Calculated properties

glassy InGaZnO4, O atom (bonded to 1 In, 1 Ga and 1 Zn; 3.03 Å from the defect) at an O vacancy holding one H (charge +1; as H on metal; the missing O was bonded to 3 In and 1 Zn; nearest metals In at 2.1 Å, In at 2.3 Å, In at 2.4 Å, Zn at 2.4 Å and Zn at 3.0 Å)
functional: r2SCAN
remark: not checked against measurements; a learned potential made the glass; without the cell's charged background, about 0.2 eV higher per unit of positive charge; with the core hole its sign may differ
initial-state O 1s core-level binding energy shift relative to the O average in the defect-free film: -0.38 eV
O 1s BE shift (initial state only, same atom, defective minus pristine): 0.01 eV

a-InGaZnO (In:Ga:Zn = 4:2:3), O atom (bonded to 1 Ga and 3 Zn; 3.11 Å from the defect) at an O vacancy holding one H (charge +1; as H on metal; the missing O was bonded to 1 In, 1 Ga and 2 Zn; nearest metals Zn at 1.9 Å, Zn at 2.0 Å, Ga at 2.9 Å, Ga at 3.0 Å and In at 3.7 Å)
functional: r2SCAN
remark: not checked against measurements; a learned potential made the glass; includes a lasting rearrangement of the glass; without the cell's charged background, about 0.2 eV higher per unit of positive charge; with the core hole its sign may differ
initial-state O 1s core-level binding energy shift relative to the O average in the defect-free film: 0.44 eV
O 1s BE shift (initial state only, same atom, defective minus pristine): -0.03 eV

amorphous oxide of In and Ga in the atomic ratio 1:5, O atom (bonded to 2 In and 1 Ga; 3.40 Å from the defect) at an O vacancy holding two H (charge 0; as two H on metals; the missing O was bonded to 1 In and 3 Ga; nearest metals Ga at 2.1 Å, Ga at 2.1 Å, In at 2.3 Å, Ga at 2.8 Å and In at 3.5 Å)
functional: r2SCAN
remark: not checked against measurements; a learned potential made the glass; with the core hole its sign may differ
initial-state O 1s core-level binding energy shift relative to the O average in the defect-free film: -0.26 eV
O 1s BE shift (initial state only, same atom, defective minus pristine): 0.05 eV

amorphous oxide of In and Zn in the atomic ratio 1:5, O atom (bonded to 4 Zn; 2.92 Å from the defect) at an O vacancy holding one H (charge -1; as H on metal; the missing O was bonded to 4 Zn; nearest metals Zn at 1.8 Å, Zn at 1.9 Å, Zn at 2.2 Å, Zn at 2.8 Å and Zn at 3.4 Å)
functional: r2SCAN
remark: not checked against measurements; a learned potential made the glass; it may ionize in a larger cell; metals trap two of the electrons, and in HSE06 such forms are almost never as stable as charge +1; without the cell's charged background, about 0.2 eV higher per unit of positive charge; with the core hole its sign may differ
initial-state O 1s core-level binding energy shift relative to the O average in the defect-free film: 0.06 eV
O 1s BE shift (initial state only, same atom, defective minus pristine): 0.00 eV

a-InGaZnO (In:Ga:Zn = 1:2:1), O atom (bonded to 1 In, 1 Ga and 1 Zn; 3.96 Å from the defect) at an O vacancy (charge 0; the missing O was bonded to 3 Ga; nearest metals Ga at 1.6 Å, Ga at 1.6 Å, Ga at 2.4 Å, Ga at 3.2 Å and Zn at 3.4 Å)
functional: r2SCAN
remark: not checked against measurements; a learned potential made the glass; with the core hole its sign may differ
initial-state O 1s core-level binding energy shift relative to the O average in the defect-free film: -0.10 eV
O 1s BE shift (initial state only, same atom, defective minus pristine): 0.02 eV

a-InGaZnO (In:Ga:Zn = 2:1:2), O atom (bonded to 2 In and 1 Ga; 3.29 Å from the defect) at an O vacancy holding one H (charge -1; as H on metal; the missing O was bonded to 2 In, 1 Ga and 1 Zn; nearest metals Zn at 1.9 Å, In at 2.0 Å, In at 2.5 Å, Ga at 2.6 Å and Zn at 3.2 Å)
functional: r2SCAN
remark: not checked against measurements; a learned potential made the glass; metals trap two of the electrons, and in HSE06 such forms are almost never as stable as charge +1; without the cell's charged background, about 0.2 eV higher per unit of positive charge; with the core hole its sign may differ
initial-state O 1s core-level binding energy shift relative to the O average in the defect-free film: -0.48 eV
O 1s BE shift (initial state only, same atom, defective minus pristine): -0.03 eV

amorphous In-Ga-Zn oxide (In:Ga:Zn = 1:3:2), O atom (bonded to 2 Ga and 1 Zn; 3.42 Å from the defect) at an O vacancy (charge +2; the missing O was bonded to 1 In, 1 Ga and 1 Zn; nearest metals In at 2.2 Å, Ga at 2.5 Å, Zn at 2.7 Å, Zn at 3.0 Å and Ga at 3.8 Å)
functional: r2SCAN
remark: not checked against measurements; a learned potential made the glass; includes a lasting rearrangement of the glass; without the cell's charged background, about 0.2 eV higher per unit of positive charge; with the core hole its sign may differ
initial-state O 1s core-level binding energy shift relative to the O average in the defect-free film: -0.64 eV
O 1s BE shift (initial state only, same atom, defective minus pristine): -0.10 eV

a-InGaZnO (In:Ga:Zn = 4:1:1), O atom (bonded to 3 In and 1 Zn; 2.68 Å from the defect) at interstitial H (charge -1; as H on metal; nearest metals In at 1.9 Å, Zn at 2.0 Å, In at 2.0 Å, Ga at 3.2 Å and In at 3.5 Å)
functional: r2SCAN
remark: not checked against measurements; a learned potential made the glass; usually not the lowest form at this charge; without the cell's charged background, about 0.2 eV higher per unit of positive charge; with the core hole its sign may differ
initial-state O 1s core-level binding energy shift relative to the O average in the defect-free film: 0.08 eV
O 1s BE shift (initial state only, same atom, defective minus pristine): -0.03 eV

a-InGaZnO (In:Ga:Zn = 2:2:1), O atom (neighbours Ga at 1.85 Å (which has 4 O), Ga at 1.96 Å (5 O), In at 2.09 Å (6 O)), sample 6, generated by quenching, no defect introduced
functional: r2SCAN
remark: not checked against measurements; a learned potential made the glass
initial-state O 1s core-level binding energy shift relative to the O average in the defect-free film: -0.16 eV